crystal; space group; case; functional; remark; result
otherwise hydrogen-covered silicon (001)-(2×1) surface; -; "reaction SiH2Cl2(g) → SiH2Cl* + Cl* (dissociative adsorption; SiH2Cl goes to the Sn atom and Cl to the Si atom) at the two atoms of one dimer (bare Si and bare Sn), 2.36 nm² slab cell"; transition-state theory on r²SCAN+rVV10; "this method missed its lab check on barriers; a barrierless path may exist"; "log10 of the reaction rate per free site in s⁻¹ from the gas at 1 Torr and 400 °C 1.2; log10 of the reaction rate per free site in s⁻¹ from the gas at 1 Torr and 600 °C 1.3; log10 of the reaction rate per free site in s⁻¹ from the gas at 1 Torr and 800 °C 1.4; log10 of the reaction rate per free site in s⁻¹ from the gas at 1 Torr and 1000 °C 1.5; log10 of the rate coefficient in s⁻¹ for crossing the barrier out of the adsorbed state at 400 °C 9.3; log10 of the rate coefficient in s⁻¹ for crossing the barrier out of the adsorbed state at 600 °C 9.9"
monoclinic (P21/c) Hf0.5Zr0.5O2 with Al on 6.25% and Si on 3.12% of cation sites and compensating vacancies on 1.56% of O sites; -; no applied stress, one SQS realization with cell contents Zr15Hf14Al2SiO63; LDA; not checked against measurements; "shortest lattice parameter of the pseudocubic cell 5.060 angstrom; b_pc (a_pc ≤ b_pc ≤ c_pc) 5.104 angstrom; longest edge of the pseudocubic cell 5.242 angstrom"
tantalum substituting for aluminum at the 180-degree domain wall on (21-30) in wurtzite AlN; -; IDB* model, kink interval 2½ cells, step mechanism: kink motion, charge: +2, wall area per defect: 82 Å²; PBEsol on r²SCAN+rVV10 geometries; not checked against measurements; domain-wall motion barrier without the defect, for the same wall area 0.940 eV
elementary reaction Si3H8* → SiH3SiHSiH3* + H* on the Si-terminated (111) surface of C54-phase TiSi2 at a preadsorbed Cl coverage of 10.3 nm⁻²; -; simulation cell of 1.36 nm² in the surface plane; rev-vdW-DF2; "this method missed its lab check on clean surfaces' barriers; the layer has a lower arrangement that the search missed; the surface itself rearranges; counts from the reactant's rearranged layer; the top may be too high, as its layer is in a higher form than the reactant's; may include a further rebuilding of the surface"; apparent activation barrier, referenced to the gas-phase reactant 1.58 eV
H-containing amorphous SiOCN (11 at.% H, simulated as Si40O40N18C10H14); -; reaction Si-N + HCl → Si-Cl + H-N of one molecule with one Si-N bond, at one 1.81 Å bond picked as typical, with the attacked Si bonded to 2 O and 2 N, and the leaving N to 3 Si at angles of 106° and 127° to the bond, with the molecule beside it, before it reacts; r²SCAN+rVV10; the glass is a bond-switching model; "partial charge of the attacked silicon from Bader analysis 3.17 e; atoms-in-molecules (AIM) net charge of the leaving nitrogen -2.30 e; atoms-in-molecules (AIM) net charge of the molecule's chlorine -0.41 e; Bader charge on the transferred H atom 0.38 e"
Mg in place of one W atom in the top plane of the W(100) surface; -; -; r²SCAN+rVV10 on rescaled rev-vdW-DF2 geometries; the same calculation in rev-vdW-DF2 missed its lab check on pure metals; "Mg-for-W substitution energy vs. solid magnesium and tungsten -1.56 eV; energy of the impurity at this site relative to the same kind of site 4.6 Å deep (negative means more stable here) -3.33 eV"
amorphous MgSiO3 network; -; reaction Si-O + NH3 → Si-NH2 + H-O of one molecule with one Si-O bond, at one 1.65 Å bond picked for a low transition state, with the attacked Si bonded to 4 O, and the leaving O to 1 Si and 2 Mg at angles of 93° and 113° to the bond, in the product; r²SCAN+rVV10; "a learned potential made the glass; other bonds change too"; "r(Si_attacked–O_leaving) 3.30 angstrom; Si(attacked)–N(molecule) distance 1.77 angstrom; r(N_mol···H_transferred) 2.89 angstrom; distance of the transferred hydrogen atom from the leaving oxygen atom 0.96 angstrom"
HF attack on a Ge(OH)3-SiH3 cluster representing SiGe with Ge–Si bond rupture in aqueous medium; -; associative pathway, 3 additional explicit waters, etchant concentration 1 mol/L; PBE0-D3(BJ)/SMD//B3LYP-D4; "this method missed its lab check; ωB97M-V's barriers for Ge and SiGe are far above those from measured etch rates"; "Gibbs free energy barrier at 25 °C (largest rise from the reactants or any preceding minimum) 163.5 kJ/mol; decadic logarithm of the Eyring–Polanyi rate per bond in s⁻¹ at 25 °C with etchant at 1 mol dm⁻³ -15.8"
amorphous form of InGaZnO4; -; "Ga atom (bonded to 4 O; 2.69 Å from the defect) at interstitial H (charge +1; as a hydroxyl; nearest metals Zn at 2.3 Å, Zn at 2.4 Å, Zn at 2.5 Å, In at 2.5 Å and In at 2.7 Å)"; r²SCAN; "not checked against measurements; a learned potential made the glass; without the cell's charged background, about 0.2 eV higher per unit of positive charge; with the core hole its sign may differ"; "ΔE_B(Ga 1s, initial state) with respect to the pristine-film Ga average 0.05 eV; initial-state Ga 1s core-level binding energy shift relative to the same atom in the defect-free structure 0.06 eV"
monoclinic Ga2O3; -; complex of a gallium vacancy and aluminum at the gallium position, charge -1, spin 1, on the Ga site with 4 O at a mean 1.84 Å and the Ga site with 4 O at a mean 1.84 Å, about C2h symmetry, nucleus: Ga with 6 O at 1.92 to 2.11 Å, 3.46 Å from the atom with the most spin, mean of 2 alike; HSE06; the isotropic part lacks core polarization; "⁶⁹Ga A-tensor eigenvalue of least magnitude -0.66 MHz; intermediate-magnitude principal value of the ⁶⁹Ga hyperfine tensor -1.16 MHz; largest-magnitude principal value of the ⁶⁹Ga hyperfine tensor -1.41 MHz"
pair of neutral Br and Zr atoms in vacuum; -; lowest-energy state found, with respect to the isolated atoms; scalar-relativistic Hartree-Fock; not checked against measurements; "interatomic potential energy U(r) at r = 0.3 Å 8864.8 eV; interatomic potential energy U(r) at r = 0.35 Å 5951.7 eV; interatomic potential energy U(r) at r = 0.4 Å 4131.8 eV; interatomic potential energy U(r) at r = 0.45 Å 2995.4 eV; interatomic potential energy U(r) at r = 0.5 Å 2208.4 eV; interatomic potential energy U(r) at r = 0.6 Å 1175.7 eV"
ionizing collision of an electron with a free SiFI3 molecule producing SiFI2 + I⁺ + 2e; -; -; B2GP-PLYP-D3(BJ)//ωB97X-D3(BJ); not checked against measurements; reaction threshold energy from thermochemistry at 0 K 13.24 eV
(2×1)-reconstructed Si0.5Ge0.5(100) surface with each dimer atom capped by a single H; -; "band of the bend of SiH bonded to Ge and two Si (mixed with the bend of SiH bonded to two Ge and Si; 2 modes per cell), lateral cell size 1.2 nm²"; r²SCAN+rVV10; one random arrangement of the alloy; "intensity-weighted average harmonic wavenumber 621 cm-1; ν̃_harm with H replaced by ²H 463 cm-1"
a-HfO2 with a surface OH coverage of 6.7 per nm²; -; "reaction HfCl4 → HfCl3* + Cl* at a full inhibitor layer of trimethoxy(phenyl)silane (bound by SiPh(OMe)3 + H* → SiC8H11O2* + CH4O; 2.5 per nm²), lateral cell area: 1.19 nm²"; r²SCAN+rVV10; "an unconfirmed saddle; one patch of a glass that a learned potential made"; "reacting Hf-O distance at the transition state (shorter of two) 2.16 angstrom; longer of the two reacting Hf-O distances at the TS 3.07 angstrom; reacting Cl-Hf distance at the transition state (shorter of two) 2.64 angstrom; longer of the two reacting Cl-Hf distances at the TS 2.86 angstrom"
CHNCC(ads) → CCNC(ads) + H(ads) on CoAl(110) with mixed Al/Co termination; -; -; r²SCAN+rVV10//rev-vdW-DF2; "not checked against measurements; the slab's lower magnetic state isn't used"; energy of reaction with all species adsorbed separately -0.25 eV
Ruddlesden-Popper phase Sr2HfO4; -; (001) film at -2% biaxial strain, space group Pbca, the ideal Ruddlesden-Popper cell's axes a ≤ b, single domain at 0 K and fixed strain; PBEsol; not checked against measurements; "smallest principal component of the static permittivity tensor 14.5; middle eigenvalue of the static dielectric tensor 22.2; largest eigenvalue of the static dielectric tensor 33.5"
diamond-cubic Ge; Fd-3m; N on Ge's site next to interstitial H, in its lowest form at each charge; HSE06; -; "charge-state transition level (0/−1) referenced to the VBM 0.73 eV; pressure coefficient of the energy separation from the VBM up to the (0/-1) level 36 meV/GPa; pressure coefficient of the depth of the (0/-1) charge transition level below the conduction band edge 15 meV/GPa"
dissociation of adsorbed Si2H6 into 2 adsorbed SiH3 on the Si-terminated Mo3Si(110) surface; -; -; r²SCAN+rVV10//rev-vdW-DF2; "the same calculation in rev-vdW-DF2 missed its lab check; an earlier saddle may be higher"; apparent activation barrier, referenced to the gas-phase reactant -1.74 eV
bixbyite Y2O3; -; nitrogen at the oxygen position, most stable configuration of each charge state; HSE06; "the supercell may bias an open shell's anisotropy; not checked against measurements"; "lowest of the three principal elastic dipole components, charge +2, Fermi level pinned to the VBM (positive = lattice dilation) -0.2 eV; intermediate principal value of the elastic dipole tensor (positive = expansive) for charge state +2, Fermi level at the VBM 4.7 eV; largest principal value of the elastic dipole tensor in charge state +2 with the Fermi level at the VBM (positive for lattice expansion) 10.9 eV"
a shorted capacitor of wurtzite Al0.67Sc0.33N (0001) on Ti-ended TiN(111) and under Al(111); -; 8 cation planes thick, ordered alloy with zigzag chains of the rarer cation, rock-salt TiN and fcc Al strained to fit the film, abrupt single-domain model, at the top electrode; LDA on r²SCAN+rVV10 geometries; "the same calculation in r2SCAN+rVV10 missed its lab check; the bottom electrode is strained by up to 5.6%; an electrode reconstructed; includes any change in the interface's bonding"; electron barrier change ΔΦ_n upon polarization switching (away from the electrode minus toward it) 0.07 eV
amorphous InGaO_x (In/Ga = 1/1); -; "O atom (bonded to 3 In and 1 Ga; 2.94 Å from the defect) at an O vacancy holding one H (charge -1; as H on metal; the missing O was bonded to 1 In and 2 Ga; nearest metals Ga at 1.9 Å, Ga at 2.0 Å, In at 2.2 Å, In at 3.1 Å and Ga at 3.2 Å)"; r²SCAN; "such values missed their lab check; a learned potential made the glass; it may ionize in a larger cell; metals trap two of the electrons, and in HSE06 such forms are almost never as stable as charge +1"; "nuclear quadrupole coupling constant C_Q of ¹⁷O 2.14 MHz; η_Q 0.56"
gas-phase ionizing electron–GeCl3(OAc) collision yielding GeCl3 + OAc⁺ + 2e (fragment ion rearranged); -; -; B2GP-PLYP-D3(BJ)//ωB97X-D3(BJ); not checked against measurements; reaction threshold energy from thermochemistry at 0 K 11.41 eV
gas-phase reaction SiCl3(CH2CH2CH3) + B(OH)(OSiH3)2 → SiCl2(CH2CH2CH3)(OB(OSiH3)2) + HCl; -; "second reactant: a molecular model of boron's hydroxyl; surface modeled: silica"; ωB97X-D3(BJ); -; "r(Si–O) for the bond formed in the first product 1.63 angstrom; Mayer's bond order for the new silicon-oxygen bond in the first-listed product 1.15; q(Si) at the reaction center of product 1 (Hirshfeld) 0.44 e; new H–Cl bond length in the second product 1.28 angstrom; MBO(H–Cl) for the new bond in the second product 0.99"
the gas-phase reaction SiMe(NH2)3 → Si(NH2)3 + Me; -; -; PBE0-D3(BJ); -; "Si-C bond distance to the departing ligand in the reactant complex 1.867 angstrom; summed Wiberg-Mayer bond order to the departing ligand 0.82; inverse compliance constant of the breaking bond 290 N/m; Bader charge of the leaving ligand in the reactant -0.72 e; electronic dissociation energy to unrelaxed fragments 433 kJ/mol"
Nb2Se; C2/m; r2SCAN-optimized geometry with lattice parameters b < c < a; PBEsol + Boltzmann transport with a constant mean free path; the same calculation in r2SCAN missed its lab check; "apparent Hall density at T = 295 K based on the magnitude of the average R_H 1.02 ×10²² cm⁻³; Hall mobility at 295 K normalized to a 1 nm mean free path 2.40 cm²/Vs"
Si; Fd-3m; under [111] uniaxial compressive stress; r²SCAN; -; small-strain Young's modulus 193 GPa
solid La2(C4H14NSi2)6 (C4H14NSi2 has SMILES C[SiH](C)[N-][SiH](C)C); -; molecular crystal, space group P-1, 2 formula units per primitive cell; rev-vdW-DF2; "this method missed its lab check on differences between like compounds; melting and decomposition are ignored; this method overstates metal-organics' vapor pressures, on average over tenfold; this functional's sublimation energies depend on the pseudopotentials"; "log₁₀(P_sat/Pa) at 25 °C -7.3; log₁₀(P_sat/Pa) at 125 °C 0.2; log₁₀(P_sat/Pa) at 175 °C 2.7; log₁₀(P_sat/Pa) at 225 °C 4.6; sublimation temperature T_sub at a vapour pressure of 1 mmHg 436 K"
gaseous Fe(C6H6); -; name: (benzene)iron; PBE0-D3(BJ)//ωB97X-D3(BJ); not checked against measurements; "ionisation energy (vertical) 5.97 eV; vertical electron affinity 0.38 eV"
bare Cu(111); -; full inhibitor layer of benzenethiol (bound by PhSH → C6H5S* + ½ H2), 1.48 nm² cell, 5.4 molecules per nm²; RPBE//r²SCAN+rVV10; "r2SCAN+rVV10 missed its lab check on layers' densities and losses; the full layer is bonded otherwise than a lone molecule"; "mean ΔE_rxn per molecule 0.44 eV; reaction energy of putting back the most weakly held molecule 1.83 eV"
formation of GeF(GeH3)2(SiH3) and H2 from HF and GeH(GeH3)2(SiH3) in aqueous solution; -; 1 mol dm⁻³ in pure water, undissociated forms, no explicit solvent; LC-ωPBE-D3(BJ)/SMD//B3LYP-D4; "checked against only a few measurements; the continuum hydrates HF too weakly"; ΔG_rxn at 25 °C -14.7 kJ/mol
gaseous SiH3CH3; -; -; ωB97X-D3(BJ); -; dipole moment 0.83 D
(000-1)-oriented 4H-SiC with all top-layer C atoms capped 1:1 by H; -; reacted atomic O (turned into OH (with H from the slab, on C)), at a coverage of 1.02/nm²; r²SCAN on r²SCAN+rVV10 geometries; other products may be lower; adsorbate-induced vacuum level shift relative to the adsorbate-free surface 0.26 eV